{"compound": "wurtzite CoO(0001) with 5.7 bridging OH per nm² (a model of cobalt's native oxide)", "system": "reaction H2 → H* + H*, 1.40 nm² cell, gas at 10 Pa", "method": "transition-state theory on rev-vdW-DF2//r2SCAN+rVV10", "remark": "r2SCAN+rVV10 missed its lab check on barriers; this method nearly closes the oxide's gap; with estimated vibrations", "log10 of the rate constant of the reaction from the adsorbed state in s⁻¹ (250 °C)": 8.2}
{"compound": "a-In–Ga–Zn–O with cation ratio In:Ga:Zn = 2:1:2", "system": "O atom (bonded to 2 In, 1 Ga and 1 Zn; 2.90 Å from the defect) (the higher in coupling of 2 such) at an O vacancy holding one H (charge +1; as H on metal; the missing O was bonded to 2 In and 2 Zn; nearest metals Zn at 1.8 Å, Zn at 1.9 Å, In at 2.2 Å, In at 2.6 Å and Ga at 3.4 Å)", "method": "r²SCAN", "remark": "such values missed their lab check; a learned potential made the glass", "quadrupole coupling C_Q of ¹⁷O [MHz]": -1.74, "field-gradient asymmetry η": 0.59}
{"compound": "a-In-Zn-O (cation ratio In:Zn = 1:1)", "system": "O atom (bonded to 3 In and 1 Zn; 3.50 Å from the defect) at interstitial H (charge -1; as a hydroxyl; nearest metals Zn at 2.5 Å, In at 2.6 Å, In at 2.7 Å, Zn at 2.8 Å and In at 2.8 Å)", "method": "r²SCAN", "remark": "such values missed their lab check; a learned potential made the glass; it may ionize in a larger cell; metals trap two of the electrons, and in HSE06 such forms are almost never as stable as charge +1; includes a lasting rearrangement of the glass", "quadrupole coupling C_Q of ¹⁷O [MHz]": -3.13, "field-gradient asymmetry η": 0.51}
{"compound": "bare (-111) surface of the monoclinic polymorph of HfO2", "system": "ordered monolayer of the thiol C11H22S (R-SH → RS* + H*, R = undec-10-enyl, H* on a surface anion)", "method": "rev-vdW-DF2", "remark": "this kind of calculation missed its lab check; at one density or more, protons moved, so the layer isn't quite the equation's product", "packing density with the lowest energy per molecule (out of 2.29 and 4.58) [molecules/nm²]": 2.29}
{"compound": "amorphous In-Ga-Zn oxide (In:Ga:Zn = 2:1:3)", "system": "O atom (bonded to 1 Ga and 2 Zn; 2.79 Å from the defect) at an O vacancy holding two H (charge +2; as one H on metal and a hydroxyl; the missing O was bonded to 1 In and 3 Zn; nearest metals Zn at 1.7 Å, Zn at 2.2 Å, Zn at 2.2 Å, In at 2.5 Å and Zn at 3.0 Å)", "method": "r²SCAN", "remark": "such values missed their lab check; a learned potential made the glass", "quadrupole coupling C_Q of ¹⁷O [MHz]": -3.70, "field-gradient asymmetry η": 0.89}
{"compound": "HfO2/N-incorporated SiO2 on (001) silicon", "system": "Si atom (bonded to 1 O at 1.72 Å and 2 Si at 2.44 Å; 0.0 Å from the defect's centre; at the Si/SiO2 interface at the channel's upper face) at a Si dangling bond (backed by two Si and one O) (charge -1; at the Si/SiO2 interface at the channel's upper face) in a stack", "method": "HSE06 ΔSCF", "remark": "atoms' shifts narrowly missed their lab check; one small model of the interface; the frozen core made Si's shifts 12% too large in test molecules", "core-level Si 2p binding-energy shift (relative to the mean line inside the Si without the defect) [eV]": -0.54}
{"compound": "amorphous Si3N4 with 4.3×10¹⁴ cm⁻² NH2 and 4.3×10¹⁴ cm⁻² NH", "system": "reaction Mo(CO)6 → Mo(CO)5* + CO at a full inhibitor layer of CF3COOH (bound by CF3COOH + NH2* → C2O2F3* + NH3; 3.4 per nm²), less one molecule per cell,, surface cell area 1.16 nm², p = 10 Pa", "method": "transition-state theory on HSE06-D3(BJ)//r2SCAN+rVV10", "remark": "not checked against measurements; its edge-sharing tetrahedra may be unusually reactive; one patch of a glass that a learned potential made; the slab has a lower form; with estimated vibrations", "log10 of the rate constant of the reaction from the adsorbed state in s⁻¹ (250 °C)": -2.6}
{"compound": "α-cristobalite SiO2(101) with 4.9 single Si-OH groups per nm²", "system": "reaction O-AlMe(OiPr)* + O3 → O-Al(OiPr)(OOOMe)* (oxidant's insertion; following O-H* + AlMe2(OiPr) → O-AlMe(OiPr)* + CH4; the grafted Al is bonded to one O and one OH of the surface), periodic surface cell, 1.63 nm²", "method": "rev-vdW-DF2//r2SCAN+rVV10", "remark": "not checked against measurements", "adsorption energy before reaction (negative if bound) [eV]": -0.24, "reaction energy (from the separated reactants to the product) [eV]": -3.19}